Compound; Space group; Case; Method; Result
ZrNb3SiS4 (110); No. 140; -; r²SCAN; electron work function 5.3 eV
BaLaSiN3; No. 64; -; r²SCAN+rVV10; "crystal density 6.10 g/cm³; formation energy with respect to competing phases -32 meV per atom; cohesive energy of the solid 5.79 eV/atom"
Ca3SbN; Cmcm; (110) surface; r²SCAN; electron work function 2.5 eV
Sn3Te2Se; P-3m1; -; r²SCAN+rVV10; A({0001})/A_total from the Wulff construction 5 %
K3W2O7; I4/mmm; -; r²SCAN; calculated E_gap 0.0 eV
W6TeI10; No. 155; -; r²SCAN+rVV10; formation energy from the elements -0.2 eV/atom
VMnCo3Si (11-20); No. 160; -; r²SCAN; surface energy per unit area 2.3 J m-2
MnB3; No. 12; -; r²SCAN; bulk modulus B0 194 GPa
CaCdIn(OH)S3 (0001); No. 166; -; r²SCAN; "semilocal ionisation potential IP = E_vac − EV 7.17 eV; semi-local DFT electron affinity (EA) 5.38 eV"
W23Sn3Bi3; P4mm; -; r²SCAN+rVV10; cell volume per atom 19 Å³ per atom
ordered Cs0.5Rb0.5CO2; No. 62; -; G0W0 with the Bethe-Salpeter equation (from r²SCAN); "calculated optical band gap (G0W0-BSE) 4.04 eV; lowest zero-momentum exciton energy EX (G0W0/BSE) 4.07 eV; calculated binding energy of the exciton associated with the optical gap 2.79 eV"
Hf4SiN2; Cmcm; (130) surface; r²SCAN; hydrogen adsorption energy calculated with the r²SCAN functional -1.41 eV
ThCu4Ag; F-43m; (311) surface; RPBE; RPBE ΔE_ads(*C) 2.45 eV
CaGd15Ti15SiO48; No. 1; -; r²SCAN+U; magnetization M 1.1 μ_B/atom
LiNbO3-type LiTaO3; -; -; r²SCAN+rVV10, averaged at 300 K; average effective mass of holes 2.96 m_0
Li2CuP; F-43m; -; HSE06; calculated E_gap 1.8 eV